DFT results

InSb2Te4 [R-3m] was studied in r2SCAN, where its phonon-limited resistivity at 300 K equals 260.0 μΩ cm.